At the r²SCAN level, orthorhombic La2GaAl5 (Amm2) shows a bulk modulus B0 of 66 GPa. At the r2SCAN+rVV10 shifted to the HSE06 gap level, triclinic C12H11NO4 (P-1) shows an optical absorption edge at 1 μm⁻¹ (direct transitions only) of 4.01 eV, a calculated absorption onset energy minus bandgap of 0.09 eV, an optical absorption edge at 10 μm⁻¹ (direct transitions only) of 4.11 eV, a coefficient of direct absorption for 589 nm light of 0.00 per μm and a theoretical maximum power conversion efficiency of a 0.5 μm thick solar cell from direct absorption of 0.0 %. At the r²SCAN level, tetragonal Mg2Rh4In2B (I4/mmm) shows a hyperbolic bandwidth of 0.00 eV and a ⟨ε2^inter⟩ (800–2500 nm) of 18. At the r2SCAN+rVV10 level, monoclinic Sc4AsTe4 (C2/m) shows a bulk modulus B0 of 55 GPa. At the r²SCAN level, tetragonal HfPt12Sn3 (P4/mmm) shows an absorptive part of the interband relative permittivity at 3 eV of 21 and an absorptive part of the interband relative permittivity at 5 eV of 8.9. At the r2SCAN+U level, Rb3Np2O5F2 (Cmmm) shows a nearest-neighbour Np–O distance of 2.10 Å, a nearest-neighbour Np–F distance of 2.35 Å, a nearest-neighbour Rb–F distance of 2.79 Å and a nearest-neighbour Rb–O distance of 3.03 Å. According to r²SCAN, triclinic GaPSeS3 (P1) has a dE_g/dP of -131 meV/GPa, a calculated hydrostatic deformation potential of the gap (dE_g/dlnV) of 3.11 eV, a calculated volume deformation potential of the minimum direct band gap of 0.65 eV and a bulk modulus B of 23.8 GPa. At the r2SCAN + SOC level, monoclinic BaGeAs2 (C2/c) shows an Eg (r2SCAN+SOC) of 0.85 eV. According to r2SCAN+rVV10, rhombohedral InGeTe (R-3m) has a number of 5s electrons per indium atom in filled states of 1.1, an occupied In 5s band center relative to the Fermi level of -6.18 eV, a number of 5p electrons per indium atom in filled states of 1.8, a number of 4s electrons per germanium atom in filled states of 1.3, an occupied Ge 4s band center relative to the Fermi level of -9.03 eV and a number of 4p electrons per germanium atom in filled states of 2.7. At the r2SCAN+rVV10 level, triclinic C20H20F6PS12 (P1) shows a light transmittance τv of a 10 nm layer of 92 %, a hyperbolic bandwidth of 0.20 eV and a ⟨ε2^inter⟩ (800–2500 nm) of 1.2. According to r²SCAN, the 119Sn Mössbauer spectrum of Sr2Pt3ZnSn4 (P-4m2) has a ⟨δ⟩ relative to CaSnO3 or SnO2 of 1.73 mm/s. At the r2SCAN+rVV10 level, BaRhSb2 (Cmcm) shows a density of electronic states at εF of 0.43 per eV per atom.